{"formula": "otherwise H-covered diamond(111)", "case": "reaction PH2* → PH* + H* (decomposition of an adsorbed fragment; the group's H moves to a surface C atom that is two bonds from its site) at two neighbouring top atoms (C-PH2 and bare C), 0.88 nm² cell", "xc": "r²SCAN+rVV10", "zero-point correction to the activation barrier [eV]": -0.07, "zero-point correction to the reaction energy [eV]": 0.07}
{"formula": "gaseous YH(NMe2)2", "case": "name: bis(dimethylamido)hydridoyttrium", "xc": "CCSD(T)//ωB97X-D3(BJ)", "remark": "not checked against measurements", "IE_v [eV]": 7.87, "ionization energy (adiabatic) [eV]": 7.32, "vertical EA [eV]": 0.20, "EA_ad [eV]": 0.52, "vertical photodetachment energy of the anion [eV]": 0.73}
{"formula": "amorphous In-Ga-Zn oxide (In:Ga:Zn = 3:1:2)", "case": "12 O atoms (those within 4 Å of the defect) at an O vacancy (charge +2; the missing O was bonded to 4 In; nearest metals In at 2.3 Å, In at 2.4 Å, In at 2.5 Å, In at 2.6 Å and Ga at 3.5 Å)", "xc": "r²SCAN", "remark": "not checked against measurements; a learned potential made the glass; without the cell's charged background, about 0.2 eV higher per unit of positive charge", "average initial-state O 1s BE shift vs. the same atoms in the defect-free cell [eV]": 0.38}
{"formula": "Na atom occupying an Ti site in amorphous Ti47N33O20", "case": "avg. over sites", "xc": "PBEsol on r²SCAN geometries", "remark": "not checked against measurements; a learned potential made the glass", "energy of substitution with Na and Ti chemical potentials taken from the bulk elements [eV]": 2.87}
{"formula": "Y-doped polar orthorhombic HfO2 (Pca2₁) with Y on 12.5% of cation sites, compensating vacancies on 3.12% of O sites, and the dopants filling adjacent cation planes normal to b in turn", "case": "polar–spacer layer exchange pathway, uniform ferroelectric switching in a Hf28Y4O62 supercell at zero stress", "xc": "GGA-PBEsol", "remark": "the same calculation in r2SCAN+rVV10 missed its lab check; real films switch at far lower fields", "intrinsic E_c from the steepest slope of the path (forward) [MV/cm]": 10.8, "E_c,int from the path's maximum slope, backward direction [MV/cm]": 7.5}
{"formula": "a-InGaZnO (In:Ga:Zn = 5:1:6)", "case": "Zn atom (neighbours O at 1.90, 1.93 and 1.94 Å; nearest metal In at 2.75 Å; 1.9 Å from the defect) at an O vacancy holding one H (charge 0; as H on metal; the missing O was bonded to 2 In and 2 Zn; nearest metals Zn at 1.9 Å, In at 2.0 Å, In at 2.0 Å, Zn at 2.3 Å and Zn at 3.1 Å)", "xc": "LAK on r²SCAN geometries", "remark": "a learned potential made the glass; it may ionize in a larger cell; this form is never the stable one in HSE06", "s-projected atomic spin population (PAW sphere) [electrons]": 0.034, "α minus β p-electron population in the atom's PAW sphere [electrons]": 0.049, "d-orbital spin population in the atom's PAW sphere [electrons]": 0.008}
{"formula": "perovskite phase of KNbO3", "case": "(111) film at +2% biaxial strain, monoclinic Cm, pseudocubic axes named in order a ≤ b ≤ c", "xc": "PBEsol on r²SCAN+rVV10 geometries", "remark": "this method missed its lab check", "electronic dielectric constant along a": 5.24, "ε^∞_bb": 5.24, "c-axis electronic dielectric constant": 5.24}
{"formula": "initially bare Ir(100), after adsorbing 13.6 F per nm²", "case": "removal of one surface atom as IrF6(g), 1.18 nm² cell", "xc": "r²SCAN+rVV10", "remark": "not checked against measurements; an upper bound", "ΔE_removal at the most favorable site found, with any ligands drawn from the surface [eV]": 5.44}
{"formula": "diamond cubic Si", "sg": "Fd-3m", "case": "substitutional In atom adjacent to an interstitial Co atom, charge 0, spin 1, about C3v symmetry, nucleus: Co with 9 Si at 2.46 to 2.80 Å and 1 In at 2.57 Å, part of the defect and with the most spin", "xc": "DD-PBE0 on HSE06 geometries", "remark": "transition-metal guests' couplings missed their lab check; the orbital term is left out, and may be large", "isotropic hyperfine coupling constant of ⁵⁹Co [MHz]": -115, "axial hyperfine interaction constant b for Co-59 (A∥ = a + 2b) [MHz]": 12.6}
{"formula": "amorphous HfO2 slab bearing 6.7 OH per square nanometer of surface", "case": "band of the Hf-Cl stretch of Cl bonded to Hf (mixed with the antisymmetric Hf-O stretch of OH bonded to two Hf; the higher in wavenumber of 2 such; one mode per cell) at the reacting site after the step O-HfCl3* + H2O → O-HfCl2(OH)* + HCl (earlier: HfCl4 binds at O-H and loses Cl as HCl), computational cell 1.2 nm² in area", "xc": "rev-vdW-DF2", "remark": "one small patch, and a learned potential made the glass; the product may have lower forms", "average length of the stretching bonds [Å]": 2.373}
{"formula": "Br-covered Al(100) at a coverage of 3.1 Br atoms/nm², starting from the clean surface", "case": "reaction HBr(g) → Br(surface) + 1/2 H2(g), periodic surface cell, 1.27 nm² in area", "xc": "r²SCAN+rVV10", "remark": "this method missed its lab check; a rebuilt layer, which a real surface needn't reach", "integral reaction energy at this coverage, averaged from zero coverage [eV]": -1.52}
{"formula": "cubic TiC", "sg": "Fm-3m", "case": "interstitial Ta (Ta_i) diffusion", "xc": "r²SCAN", "remark": "not checked against measurements; a lower path may be missing", "migration barrier in all three dimensions [eV]": 3.55, "highest saddle-point energy along the Ta diffusion path relative to bulk Ta [eV]": 11.00, "interstitial migration energy E_m along a path that never takes a substitutional site [eV]": 0.80}
{"formula": "a-InZnO (In:Zn = 1:2)", "case": "O atom (bonded to 4 Zn at 1.95 to 2.06 Å), pristine, quenched model 4", "xc": "LAK on r²SCAN geometries", "remark": "such values missed their lab check; a learned potential made the glass", "nuclear quadrupole coupling constant C_Q of ¹⁷O [MHz]": 1.98}
{"formula": "sapphire (Al2O3)", "case": "substitutional Si impurity at the Al site adjacent to a substitutional Zn impurity at the Al site, charge -1, spin 1/2, about C1 symmetry, nucleus: O with 1 Si at 1.74 Å and 3 Al at 1.89 to 2.08 Å, 1.74 Å from the atom with the most spin", "xc": "r²SCAN on HSE06 geometries", "remark": "this charge is never the stable one; the sign means little, as η is near 1", "¹⁷O quadrupole coupling constant [MHz]": -2.99}
{"formula": "Q³ α-cristobalite SiO2(101) surface (4.9 SiOH nm⁻²)", "case": "band of the Hf-O stretch of OH bonded to Hf (mixed with the Zr-O stretch of O bonded to Hf and Zr; one mode per cell) at the reacting site after the step Hf-O-H* + ZrCl4 → Hf-O-ZrCl3* + HCl (earlier: HfCl4 binds at O-H and loses Cl as HCl, then H2O replaces the grafted group's Cl with OH, releasing HCl (three times)), computational cell 1.6 nm² in area", "xc": "GGA-PBEsol", "remark": "not checked against measurements; the product may have lower forms; less sure, as it couples to atoms that were held", "infrared band strength per cell for out-of-plane polarisation [km/mol]": 3.9}
{"formula": "the reaction cyclo[C(CH2CH3)(SiH3)CHCHCHCH]* → cyclo[C(CH2CH3)(SiH2)CHCHCHCH]* + H* on Co/Si-terminated CoSi2(110)", "xc": "optB88-vdW//rev-vdW-DF2", "remark": "the same calculation in rev-vdW-DF2 missed its lab check; the barrier may be too low, as DFT didn't follow the whole path; it probably has a faster way to split", "activation energy (E_a) relative to the adsorbed reactant state [eV]": 0.84, "apparent activation barrier, referenced to the gas-phase reactant [eV]": -0.56}
{"formula": "amorphous In-Ga-Zn oxide (In:Ga:Zn = 2:3:1)", "case": "O atom (bonded to 1 Ga and 2 Zn; 3.86 Å from the defect) at interstitial H (charge -1; as H on metal; nearest metals In at 2.0 Å, In at 2.0 Å, Ga at 2.6 Å, Zn at 3.2 Å and In at 3.3 Å)", "xc": "r²SCAN", "remark": "such values missed their lab check; a learned potential made the glass; usually not the lowest form at this charge", "nuclear quadrupole coupling constant C_Q of ¹⁷O [MHz]": 4.71, "η_Q": 0.62}
{"formula": "a-InGaZnO (In:Ga:Zn = 1:3:6)", "case": "O atom (of a hydroxyl; neighbours Zn at 1.96 Å (which has 5 O), Ga at 2.07 Å (4 O), Zn at 2.09 Å (4 O); H at 0.995 Å; 1.0 Å from the defect) at interstitial H (charge -1; as a hydroxyl; nearest metals Zn at 2.4 Å, In at 2.6 Å, Ga at 2.6 Å, Ga at 2.6 Å and Zn at 2.7 Å)", "xc": "LAK ΔSCF on r²SCAN geometries", "remark": "a learned potential made the glass; metals trap two of the electrons, and in HSE06 such forms are almost never as stable as charge +1; without the cell's charged background, about 0.2 eV higher per unit of positive charge", "O 1s core-level binding energy shift relative to the O average in the defect-free film [eV]": 0.94}
{"formula": "a shorted capacitor of tetragonal (P4mm) PbZr0.5Ti0.5O3 (001) between Pd(001) electrodes", "case": "17 cation planes thick, ending in (Zr,Ti)O2, ordered alloy, fcc Pd strained to fit the film, abrupt single-domain model", "xc": "r²SCAN+rVV10", "remark": "not checked against measurements", "fraction of the bulk out-of-plane polarization retained at the center of the film [%]": 91}
{"formula": "cubic BAs", "sg": "F-43m", "case": "substitutional Cr impurity at the B site, overall spin moment 2 μB when the defect charge is +1, 3 μB when it is 0", "xc": "DD-r²SCAN", "remark": "may be a broken-symmetry spin state", "trap level E_t − E_v (+1/0) [eV]": 0.38, "trap depth E_c − E_t (+1/0) [eV]": 1.50}
{"formula": "fluorine interstitial (F_i) in a-In-Ga-Zn-O with In:Ga:Zn = 1:2:1", "case": "mean of the values at the individual sites", "xc": "r²SCAN + transition-state theory", "remark": "a learned potential made the glass; not checked against measurements; a lower hop is often missed; one hop doesn't show how mobile it is", "log₁₀ of the minimum-barrier F site-to-site hop rate (per s), charge -1, at 100 °C": 0.3, "log₁₀ of the minimum-barrier F site-to-site hop rate (per s), charge -1, at 250 °C": 3.9, "log₁₀ of the minimum-barrier F site-to-site hop rate (per s), charge -1, at 400 °C": 5.9}
{"formula": "aqueous conversion of [Hg(C3H4N2)2(H2O)2]²⁺ (distorted seesaw, singlet, ligand bound by 2 ring N, protonated at ring N ×2) to [Hg(C3H4N2)2(H2O)]²⁺ (T-shaped, singlet, ligand bound by 2 ring N, protonated at ring N ×2)", "case": "balanced by liquid water; ligand, in any protonation state: pyrazole", "xc": "ωB97M-V/SMD//B3LYP-D4 with no outer waters", "remark": "not checked against measurements", "standard-state Gibbs free energy change (25 °C) [kJ mol⁻¹]": 3.1}
{"formula": "CH(SiI2)CHCHCHCH ring adsorbed on the silicon-terminated (210) face of HfSi (axes ordered b < c < a)", "xc": "r²SCAN+rVV10//rev-vdW-DF2", "remark": "the same calculation in rev-vdW-DF2 missed its lab check", "formation energy referenced to gas-phase HI, SiH4, CH4 and H2 [eV]": 2.29}
{"formula": "rutile GeO2", "sg": "P42/mnm", "case": "substitutional Zn impurity at the Ge site, defect charge 0, total spin 1, approximate point group Cs", "xc": "DD-PBE0 on HSE06 geometries", "integrated spin density summed over all Ge sites [electrons]": -0.04, "integrated spin density summed over all O sites [electrons]": 1.87, "integrated spin density summed over all Zn sites [electrons]": 0.17}
{"formula": "1H-MoSe2 monolayer (free-standing) with one upper-face Se replaced by O, plus one Ne atom", "xc": "rev-vdW-DF2 on r²SCAN+rVV10 geometries", "remark": "r2SCAN+rVV10 missed its lab check on the few such cases measured", "physisorption energy on the upper side, negative if bound [eV]": -0.063}
{"formula": "Si₂Ge-back-bonded Ge dangling bond near the interface of SiO2 with strain-free Si0.75Ge0.25(001)", "case": "0.9 Å into the Si0.75Ge0.25 from interface 1, total charge +1, reaction: Ge-H → bare Ge + H in a nearby bond", "xc": "HSE", "remark": "one path at one site in one model; this method missed its lab check", "E_‡ relative to the neutral passivated site and a separate hole at the Si0.75Ge0.25 VBM [eV]": 2.42}
{"formula": "bilayer of SnSSe (S-Sn-Se from the bottom) in AbC AbC stacking", "case": "sites labeled bottom to top, uppercase for anions and lowercase for cations", "xc": "HSE06-D3(BJ) on r²SCAN+rVV10 geometries", "remark": "not checked against measurements", "potential step ΔV (upper minus lower vacuum) [mV]": 579.7}
{"formula": "gaseous Si(CH2SiMe3)F3", "case": "name: trifluoro(trimethylsilylmethyl)silane", "xc": "binary-encounter-Bethe (BEB) theory on G0W0 levels//ωB97X-D3(BJ)", "remark": "this method missed its lab check", "maximum total EI cross section [Å²]": 20.5}
{"formula": "a-InGaO (In:Ga = 3:1)", "case": "In atom (bonded to 6 O; 3.29 Å from the defect) at interstitial H (charge -1; as H on metal; nearest metals In at 1.8 Å, In at 2.0 Å, Ga at 2.9 Å, In at 3.1 Å and In at 3.3 Å)", "xc": "r²SCAN", "remark": "not checked against measurements; a learned potential made the glass; usually not the lowest form at this charge; without the cell's charged background, about 0.2 eV higher per unit of positive charge; with the core hole its sign may differ", "initial-state chemical shift of the In 1s binding energy from its mean in the defect-free film [eV]": 0.07, "initial-state In 1s core-level binding energy shift relative to the same atom in the defect-free structure [eV]": -0.06}
{"formula": "a-InGaZnO (In:Ga:Zn = 1:1:2)", "case": "O atom (bonded to 3 In and 1 Zn at 1.90 to 2.52 Å), pristine, quenched model 8", "xc": "LAK on r²SCAN geometries", "remark": "such values missed their lab check; a learned potential made the glass", "nuclear quadrupole coupling constant C_Q of ¹⁷O [MHz]": -1.95}
{"formula": "ordinary Si–O bond near the interface between the SiO2 film and Si0.5Ge0.5(001) strained to match Si", "case": "0.6 Å into the Si0.5Ge0.5 from interface 1, total charge 0, reaction: Si-O + HF → Si-F + H-O", "xc": "HSE", "remark": "one path at one site in one model; not checked against measurements", "forward reaction barrier [eV]": 1.00, "backward barrier [eV]": 0.47, "reaction energy [eV]": 0.52}
{"formula": "β-ZrF4(100) carrying one extra ZrF4 formula unit", "case": "reaction Zr* + PEt3(g) → Zr(PEt3)* at the added Zr atom (originally bonded to 6 F), periodic surface cell, 1.54 nm² in area", "xc": "rev-vdW-DF2//r²SCAN+rVV10", "remark": "not checked against measurements; a state may be metastable", "ΔE_uptake of the ligand [eV]": -1.30}